Simulation summary

formula  space group  case  method  energy relative to the unstrained cell [meV/atom]  mean in-plane stress, positive in tension [GPa]
ordered PbHf$_{0.5}$Ti$_{0.5}$O$_{3}$  Pmm2  biaxially strained by +0.8% in the (001) plane  PET-MAD-S 1.6+D3(BJ) (machine-learned potential)  1.338  1.994